First-principles data

According to r2SCAN, LiMgPdSb (F-43m) (r2SCAN structure) (remark: the lattice has imaginary phonons at 295 K in one or more functionals) has a mean Fermi velocity of 6.32 ×10⁵ m/s. At the LAK on r²SCAN geometries level, an O atom (neighbours Ga at 1.81 Å (which has 3 O), Ga at 1.94 Å (5 O), In at 2.11 Å (5 O); 4.58 Å from the defect) at an O vacancy holding one H (charge 0; as H on metal; the missing O was bonded to 1 In and 2 Zn; nearest metals Zn at 1.9 Å, In at 2.4 Å, Zn at 2.9 Å, Ga at 3.1 Å and Ga at 3.4 Å) in low-density amorphous InGaZnO4 (5.24 g/cm³) (remark: not checked against measurements; a learned potential made the glass; the structure isn't a minimum in HSE06; this form is never the stable one in HSE06) shows an isotropic ¹⁷O hyperfine coupling of -31.8 MHz, a principal ¹⁷O hyperfine value (smallest in size) of -21.0 MHz, a principal ¹⁷O hyperfine value (middle in size) of -21.3 MHz and a principal ¹⁷O hyperfine value (largest in size) of -53.2 MHz. At the HSE06 level, an Al atom (bonded to 5 O at 1.80 to 1.97 Å; 0.1 Å into the amorphous Al2O3 from the interface) in a stack of amorphous InGa3Zn2O8 with an amorphous Al2O3 overlayer (remark: one small model of the interface) shows an intrinsic-atomic-orbital (IAO) charge of Al (ground state) of 1.24 e. According to HSE06 at r²SCAN's lattice, a hydrogen interstitial defect adjacent to an aluminum substitutional on silicon in alpha-quartz silica (#154) (charge 0, C1 symmetry, local vibrational mode: the only one, mainly a stretch of O-H) has a harmonic wavenumber of 3583 cm-1.